First-principles data

MnIr3 (I4/mmm), V_{Ir}⁰ defect (site 1 of 2), 32-site supercell, μ_Mn at the Mn-rich limit | PET-OMat-S (machine-learned potential) | formation energy: 2.11 eV
Sc3Ru2Ni (P4/mmm), Mn_{Ni} defect, site fraction 1/4 | DFT-r2SCAN | ΔE_sub: 0.82 eV
Ir5In3 (Cmmm) | PET-OMAD-S (machine-learned potential) | K_0: 220 GPa
Sc5Ga2Te (Fmmm), Zn_{Ga} defect, site fraction 1/8 | DFT-r2SCAN | ΔE_sub: 0.75 eV
B7N4P3 (Imm2) | DFT-HSE06 | calculated largest spacing between adjacent energy levels near the Fermi level: 1.694 eV | calculated HOMO-LUMO energy gap ΔE_HL: 1.694 eV
SrCaAg3 (Cmcm), Hf_{Ca} defect, site fraction 1/6 | DFT-r2SCAN | ΔE_sub: 1.63 eV
(1 0 1)-oriented HfTi2Al4 surface (I4/mmm), 12.4 Å thick | r2SCAN+SOC | N(E) within ~0.2 eV of E_F: 0.820 states/eV per atom
ordered Cd0.5Hg0.5Te (Pnma) | DFT-HSE06 | calculated E_g: 1.01 eV
CuHg2AlSe4 (I-4), Pb_{Al} defect, site fraction 1/4 | DFT-r2SCAN | lattice parameter a: 5.957 Å | unit-cell parameter c: 11.73 Å | mean distance between the dopant and its 4 nearest neighbours: 2.786 Å | atomic volume change ΔΩ/Ω_0: 3.154 %
In4Al3Sb7 (Imm2), Cd_{In} defect (site 2 of 2), site fraction 1/8 | DFT-r2SCAN (remark: doubtful) | calculated largest spacing between adjacent energy levels near the Fermi level: 0.591 eV
tungstenite (tungsten disulphide) (P63/mmc), Si_{W} defect, site fraction 1/8 | DD-RSH-CAM | calculated largest spacing between adjacent energy levels near the Fermi level: 0.806 eV; vs experiment: undoped WS2 (P63/mmc): band gap 1.4 eV (indirect, bulk)
Zr4ZnGa (I422), Zn_{i}⁰ defect, supercell of 24 atoms | DFT-HSE06 | N(E) within ~0.4 eV of E_F: 0.662 states/eV per atom
PtPdAl (Pnma), neutral Al vacancy, 24-atom cell, from the pure elements | DFT-HSE06 (remark: doubtful: it includes the strain energy of another functional's geometry) | formation energy: 3.58 eV
LaRuSn (C2/m), V_{Ru}⁰ defect, supercell of 36 atoms | rev-vdW-DF2 | N(E) within ~0.4 eV of E_F: 0.547 states/eV per atom
Sr2CaMoN4 (Pmn21), neutral Ca-on-Sr antisite, 32-atom cell, from the pure elements | MS-PBEl (remark: doubtful: it includes the strain energy of another functional's geometry) | formation energy: -0.40 eV
Sc6PAs5 (C2/m) | DFT-HSE06 | calculated E_g: 0.00 eV